| compound | case | method | remark | result |
|---|---|---|---|---|
| hexagonal wurtzite AlN with a cation-site Mg fraction of 2.08% and an anion-site O fraction of 2.08% | zero stress, single Al$_{47}$MgN$_{47}$O SQS, monodomain state | HSE06 | not checked against measurements | e$_{33}$ 1.55 C m⁻²; e$_{31}$ -0.61 C m⁻²; e$_{15}$ -0.33 C m⁻²; clamped-film piezoelectric coefficient e$_{31}$,f -1.07 C m⁻² |
| In-doped polar orthorhombic Hf$_{0.5}$Zr$_{0.5}$O$_{2}$ (Pca2₁) with In on 18.8% of cation sites and charge-compensating vacancies on 4.69% of O sites | σ = 0, Hf$_{13}$Zr$_{13}$In$_{6}$O$_{61}$ SQS (one configuration), monodomain, direction 1 = longest axis, direction 3 = +P defined from the fluorite structure | r2SCAN | not checked against measurements; the polar phase is strongly distorted; a more distorted form of the stress-free polar phase is lower | e$_{33}$ -0.47 C m⁻²; e$_{31}$ -0.56 C m⁻²; e$_{32}$ -0.88 C m⁻²; e$_{15}$ -0.04 C m⁻²; e$_{24}$ 0.49 C m⁻² |
| AlN (wurtzite), Zn content 25% and Hf content 25% of cation sites | zero stress, single Al$_{24}$Zn$_{12}$Hf$_{12}$N$_{48}$ SQS, monodomain state | HSE06 | not checked against measurements | e$_{33}$ 2.81 C m⁻²; e$_{31}$ -0.56 C m⁻²; e$_{15}$ -0.26 C m⁻²; clamped-film piezoelectric coefficient e$_{31}$,f -2.36 C m⁻² |
| wurtzite Ga$_{0.75}$Sc$_{0.25}$N alloyed with La at 8.33% of the cation sites | zero stress, single Ga$_{32}$Sc$_{12}$La$_{4}$N$_{48}$ SQS, monodomain state | r2SCAN+rVV10 | not checked against measurements | e$_{33}$ 1.87 C m⁻²; e$_{31}$ -0.53 C m⁻²; e$_{15}$ -0.39 C m⁻²; clamped-film piezoelectric coefficient e$_{31}$,f -1.46 C m⁻² |
| wurtzite AlN alloyed with Gd at 8.33% of the cation sites | (0001) film, biaxial strain ε = +3%, one Al$_{44}$Gd$_{4}$N$_{48}$ quasirandom cell, no domain walls | LDA | not checked against measurements | e$_{33}$ 2.49 C m⁻²; e$_{31}$ -0.57 C m⁻²; e$_{15}$ -0.18 C m⁻²; clamped-film piezoelectric coefficient e$_{31}$,f -1.72 C m⁻² |
| Mg-doped polar orthorhombic Hf$_{0.5}$Zr$_{0.5}$O$_{2}$ (Pca2₁) with Mg on 3.12% of cation sites and charge-compensating vacancies on 1.56% of O sites | (111) film, +3% biaxial strain, Zr$_{16}$Hf$_{15}$MgO$_{63}$ SQS cell, single domain, axis 1 = long axis, axis 3 ∥ P (fluorite reference) | LDA | not checked against measurements | e$_{33}$ -1.13 C m⁻²; e$_{31}$ -1.73 C m⁻²; e$_{32}$ -1.64 C m⁻²; e$_{15}$ -0.26 C m⁻²; e$_{24}$ 0.97 C m⁻² |
| polar orthorhombic (Pca21) Hf0.5Zr0.5O2 with Sc on 6.25% of the cation sites and compensating vacancies on 1.56% of the O sites | (111) film at -3% biaxial strain, one quasi-random Hf15Zr15Sc2O63 cell, single domain, axis 1 the long one and 3 along the polarization as counted from fluorite | LDA | not checked against measurements | e$_{33}$ -2.39 C m⁻²; e$_{31}$ -0.24 C m⁻²; e$_{32}$ -1.80 C m⁻²; e$_{15}$ 0.04 C m⁻²; e$_{24}$ 0.87 C m⁻² |
| wurtzite GaN with Yb on 25% of the cation sites | stress-free, one quasi-random Ga36Yb12N48 cell, single domain | PBEsol | not checked against measurements | e$_{33}$ 1.56 C m⁻²; e$_{31}$ -0.57 C m⁻²; e$_{15}$ -0.29 C m⁻²; clamped-film piezoelectric coefficient e$_{31}$,f -1.31 C m⁻² |
| wurtzite Ga0.75Sc0.25N with Al on 33.3% of the cation sites | stress-free, one quasi-random Ga20Al16Sc12N48 cell, single domain | r2SCAN | not checked against measurements | e$_{33}$ 1.75 C m⁻²; e$_{31}$ -0.57 C m⁻²; e$_{15}$ -0.26 C m⁻²; clamped-film piezoelectric coefficient e$_{31}$,f -1.37 C m⁻² |
| AlN (wurtzite), Mg content 8.33% and Si content 8.33% of cation sites | (0001) film, biaxial strain ε = +1%, one Al$_{40}$Mg$_{4}$Si$_{4}$N$_{48}$ quasirandom cell, no domain walls | PBEsol | not checked against measurements | e$_{33}$ 1.78 C m⁻²; e$_{31}$ -0.57 C m⁻²; e$_{15}$ -0.28 C m⁻²; clamped-film piezoelectric coefficient e$_{31}$,f -1.18 C m⁻² |
| ZrO$_{2}$:(Sc,Ta) in the polar Pca2₁ phase, on 6.25% and 6.25% of cation sites respectively | σ = 0, Zr$_{28}$Sc$_{2}$Ta$_{2}$O$_{64}$ SQS (one configuration), monodomain, direction 1 = longest axis, direction 3 = +P defined from the fluorite structure | r2SCAN+rVV10 | not checked against measurements | e$_{33}$ -1.64 C m⁻²; e$_{31}$ -1.82 C m⁻²; e$_{32}$ -1.89 C m⁻²; e$_{15}$ -0.28 C m⁻²; e$_{24}$ 0.73 C m⁻² |
| polar orthorhombic (Pca21) ZrO2 with Gd on 3.12% of the cation sites and F on 1.56% of the anion sites | stress-free, one quasi-random Zr31GdO63F cell, single domain, axis 1 the long one and 3 along the polarization as counted from fluorite | r2SCAN+rVV10 | not checked against measurements | e$_{33}$ -1.65 C m⁻²; e$_{31}$ -1.65 C m⁻²; e$_{32}$ -1.88 C m⁻²; e$_{15}$ -0.25 C m⁻²; e$_{24}$ 0.73 C m⁻² |